ZnSnAs2 [R3m], at 600 K by r2SCAN+rVV10 → ω at 50% κ_ph accumulation (100 nm grains) 54 cm⁻¹, ω at 90% κ_ph accumulation (100 nm grains) 101 cm⁻¹
MnCuTeS [R3m], at 300 K by DFT-r2SCAN → ω at 50% κ_ph accumulation (100 nm grains) 45 cm⁻¹, ω at 90% κ_ph accumulation (100 nm grains) 101 cm⁻¹
Ho2Na2B2TeO10 [P21/c], at 300 K by DFT-r2SCAN → ω at 50% κ_ph accumulation (100 nm grains) 64 cm⁻¹, ω at 90% κ_ph accumulation (100 nm grains) 199 cm⁻¹
KPrSe2O8 [P21/c], at 300 K by DFT-r2SCAN → ω at 50% κ_ph accumulation (100 nm grains) 44 cm⁻¹, ω at 90% κ_ph accumulation (100 nm grains) 152 cm⁻¹
Pd3NiCaO8 [R-3m], at 600 K by r2SCAN+U → ω at 50% κ_ph accumulation (100 nm grains) 97 cm⁻¹, ω at 90% κ_ph accumulation (100 nm grains) 296 cm⁻¹
Fe4BaO7 [P63/m], at 600 K by r2SCAN+U → ω at 50% κ_ph accumulation (100 nm grains) 67 cm⁻¹, ω at 90% κ_ph accumulation (100 nm grains) 276 cm⁻¹
MnCa2As2 [Ibam], at 300 K by DFT-r2SCAN → ω at 50% κ_ph accumulation (100 nm grains) 61 cm⁻¹, ω at 90% κ_ph accumulation (100 nm grains) 160 cm⁻¹
niobium dioxide (NbO2) [P21/c], at 600 K by DFT-r2SCAN → ω at 50% κ_ph accumulation (100 nm grains) 103 cm⁻¹, ω at 90% κ_ph accumulation (100 nm grains) 302 cm⁻¹
full-Heusler AlVFe2, at 600 K by DFT-r2SCAN → ω at 50% κ_ph accumulation (100 nm grains) 215 cm⁻¹, ω at 90% κ_ph accumulation (100 nm grains) 310 cm⁻¹
ZnCdGe2As4 [I-4], at 300 K by DFT-r2SCAN → ω at 50% κ_ph accumulation (100 nm grains) 63 cm⁻¹, ω at 90% κ_ph accumulation (100 nm grains) 130 cm⁻¹
Sn2Mg6Si [Immm], at 600 K by DFT-r2SCAN → ω at 50% κ_ph accumulation (100 nm grains) 65 cm⁻¹, ω at 90% κ_ph accumulation (100 nm grains) 202 cm⁻¹
PrTaO4 [P21/c], at 600 K by DFT-r2SCAN → ω at 50% κ_ph accumulation (100 nm grains) 78 cm⁻¹, ω at 90% κ_ph accumulation (100 nm grains) 400 cm⁻¹
tantalum triselenide (TaSe3) [P21/m], at 300 K by r2SCAN+rVV10 → ω at 50% κ_ph accumulation (100 nm grains) 57 cm⁻¹, ω at 90% κ_ph accumulation (100 nm grains) 153 cm⁻¹
SnCaS2F [P4/nmm], at 600 K by r2SCAN+rVV10 → ω at 50% κ_ph accumulation (100 nm grains) 100 cm⁻¹, ω at 90% κ_ph accumulation (100 nm grains) 229 cm⁻¹
V2CrCsO7 [P2/c], at 600 K by r2SCAN+U → ω at 50% κ_ph accumulation (100 nm grains) 86 cm⁻¹, ω at 90% κ_ph accumulation (100 nm grains) 392 cm⁻¹
BaSiAs2 [I-42d], at 600 K by r2SCAN+rVV10 → ω at 50% κ_ph accumulation (100 nm grains) 53 cm⁻¹, ω at 90% κ_ph accumulation (100 nm grains) 155 cm⁻¹
manganese phosphorus trisulfide (MnPS3) [R-3], at 300 K by r2SCAN+rVV10 → ω at 50% κ_ph accumulation (100 nm grains) 61 cm⁻¹, ω at 90% κ_ph accumulation (100 nm grains) 122 cm⁻¹
SnBeN2 [Pna21], at 600 K by DFT-r2SCAN → ω at 50% κ_ph accumulation (100 nm grains) 98 cm⁻¹, ω at 90% κ_ph accumulation (100 nm grains) 385 cm⁻¹
BaPtP2O8 [C2/m], at 300 K by DFT-r2SCAN → ω at 50% κ_ph accumulation (100 nm grains) 86 cm⁻¹, ω at 90% κ_ph accumulation (100 nm grains) 306 cm⁻¹
calcium thiogallate (CaGa2S4) [Fddd], at 600 K by DFT-r2SCAN → ω at 50% κ_ph accumulation (100 nm grains) 46 cm⁻¹, ω at 90% κ_ph accumulation (100 nm grains) 101 cm⁻¹
CrCa2SbO6 [P21/m], at 300 K by r2SCAN+U → ω at 50% κ_ph accumulation (100 nm grains) 98 cm⁻¹, ω at 90% κ_ph accumulation (100 nm grains) 292 cm⁻¹
BaZnBe2(BO3)2F2 [P-3], at 600 K by DFT-r2SCAN → ω at 50% κ_ph accumulation (100 nm grains) 120 cm⁻¹, ω at 90% κ_ph accumulation (100 nm grains) 685 cm⁻¹
MnMg6S8 [Fm-3m], at 600 K by DFT-r2SCAN → ω at 50% κ_ph accumulation (100 nm grains) 100 cm⁻¹, ω at 90% κ_ph accumulation (100 nm grains) 248 cm⁻¹
scandium(III) selenide (Sc2Se3) [P21/m], at 300 K by r2SCAN+rVV10 → ω at 50% κ_ph accumulation (100 nm grains) 60 cm⁻¹, ω at 90% κ_ph accumulation (100 nm grains) 156 cm⁻¹